Within DD-PBE0 on HSE06 geometries, Zn on In's site next to Zr on In's site in bixbyite In2O3 [Ia-3] (charge +1, spin 1/2, on the In site with 6 O at a mean 2.19 Å and the In site with 6 O at a mean 2.19 Å, about C1 symmetry) is found to have a total indium spin population of -0.02 electrons, a total oxygen spin population of 1.02 electrons, a total zinc spin population of 0.00 electrons and a total zirconium spin population of 0.00 electrons. P_In-P_In in zinc-blende InP (spin-1/2 center with charge +1 and roughly C1 symmetry) was studied in DD-PBE0 on HSE06 geometries (remark: this charge is never the stable one), where its total indium spin population equals 0.18 electrons and its total phosphorus spin population equals 0.82 electrons.